Simulation summary

TaZrS₂Te₂ (P3m1, trigonal), Ta_{Zr}× defect, 24-atom cell, chemical potentials of the pure elements | HSE06+D3(BJ) (remark: doubtful: it includes the strain energy of another functional's geometry) | energy of formation 2.08 eV
Zn₇S₃Te₄ (Imm2, orthorhombic) | r2SCAN | lattice constant a 4.112 angstrom | b-axis length 28.96 angstrom | length of lattice vector c 5.741 angstrom | mass per unit volume 5.169 g/cm³ | average nearest-neighbor distance ⟨dNN⟩ 2.456 angstrom | average distance from Te to its 4 nearest neighbors 2.609 angstrom